We ran LDA on a (001)-oriented surface of trirutile-type Bi2MgO6 (film thickness 14.7 Å) and found that its ionization energy is 6.83 eV.

We ran PBEsol on the (11-20) surface of Sn2AsTe (space group R-3m) (6.3 Å film) and found that its E_surf is 0.51 J m⁻².

When Mn_Zr (site 1 of 3) in rhombohedral NbZr6C7 (space group R-3m) (1 out of 18) is calculated with PBEsol, the electronic density of states near the Fermi level (within about 0.4 eV) is 0.240 states/eV per atom, the spin polarization near the Fermi level is 2.59 %, the total spin moment per cell is 2.597 Bohr magnetons and the largest atomic spin magnetic moment is 2.439 Bohr magnetons.

We ran r2SCAN on hexagonal Al3PdMg3Ge2 (space group P-62m) and found that its single-crystal elastic constant C33 is 134.2 GPa, its single-crystal elastic constant C44 is 43.82 GPa, its νH is 0.272, its longitudinal sound velocity vl (polycrystalline) is 5.814 km/s, its transverse elastic wave velocity in the polycrystal is 3.253 km/s and its Debye characteristic temperature from elastic data is 415.1 K.

When the (11-20) surface of Nb4B2SnGe (space group P-6m2) (4.9 Å film) is calculated with r2SCAN, the electron work function is 3.91 eV.

When CaO (space group P63/mmc) is calculated with LDA, the calculated direct band gap is 3.010 eV. In experiments on CaO (phase not stated), the smallest direct gap is 6.88 eV (2 K, at X).

We ran r2SCAN on v_Sr[0] (next to 4 F and 5 O) in tetragonal FeSr2O3F (space group I4mm) (periodic cell with 28 atoms) and found that its total spin moment per cell is 2 Bohr magnetons and its largest atomic spin magnetic moment is 3.782 Bohr magnetons.

We ran PBEsol on v_B[0] (site 3 of 3) in orthorhombic Ir3Mo2B5 (space group Imm2) (50-atom supercell, elemental reference states) and found that its defect formation enthalpy ΔHf is 2.51 eV.